| compound | symmetry | functional | cell volume per atom [Å³/atom] |
|---|---|---|---|
| Ni₃Sb₂As₂ | P2₁/c, monoclinic | r2SCAN | 17 |
| Ni₅Pd₂Co₂ | C2/m, monoclinic | r2SCAN+rVV10 | 12 |